{"formula": "trigonal AlMg2N2", "sg": "No. 164", "xc": "r2SCAN+rVV10", "energy of formation [eV per atom]": -0.94}
{"formula": "rhombohedral Ga3GeAs3", "sg": "No. 146", "xc": "DFT (r2SCAN)", "energy of formation [eV per atom]": -0.35}